Calculated properties

Task: estimate the r²SCAN + SOC result for InO in I4/mmm.
Answer: undoped Seebeck coefficient (600 K) -332 μV/K and undoped Seebeck coefficient (900 K) -229 μV/K